Simulation summary

Task: estimate the r2SCAN+rVV10 result for the band of the bend of OH bonded to Ta (mixed with the motion of the slab's own bonds; the 2nd highest in wavenumber of 3 such; 3 modes per cell) at the reacting site before the step Ta-O-H* + HfCl4 → Ta-O-HfCl3* + HCl (earlier: TaCl5 binds at O-H and loses Cl as HCl, then H2O replaces the grafted group's Cl with OH, releasing HCl (four times)) on α-cristobalite SiO2(101) with 4.9 single silanols per nm² (1.6 nm² cell) (remark: such values missed their lab check in r2SCAN+rVV10; less sure, as it couples to atoms that were held).
Answer: intensity-weighted mean harmonic frequency 731 cm-1